Task: estimate the RPBE//r²SCAN+rVV10 result for the etch step (*Si)3SiF + H2O2(g) → (*Si)2SiF(OH) + *Si(OH) (H2O2 breaking the Si-Si back bond) on Si(111) covered by 1 ML H (one per top Si atom) (simulation cell with a 1.15 nm² cross-section parallel to the surface) (remark: not checked against measurements).
Answer: energy change from the separated reactants to the product -2.52 eV

Task: estimate the PBEsol + Kubo-Greenwood result for randomly placed interstitial C atoms in RhAl in Pm-3m (2.8 per 100 lattice sites, atoms at rest, averaged over directions) (remark: not checked against measurements; a cell changed shape, which a film might not allow).
Answer: residual electrical resistivity 42.1 micro-ohm cm and ρ_res/c (c = defect concentration) 15 μΩ cm per % of sites